Computed values

ZrO2:Ca (6.25 cat%) in the monoclinic P21/c phase with compensating V_O on 3.12% of sites, on a (001) polar-phase template at +2% epitaxial strain, in its own energetically favored orientation, one Zr30Ca2O62 quasirandom configuration / r2SCAN+rVV10 (remark: not checked against measurements; the polar phase is strongly distorted) / energy relative to the polar orthorhombic Pca2_1 film -50.8 meV per formula unit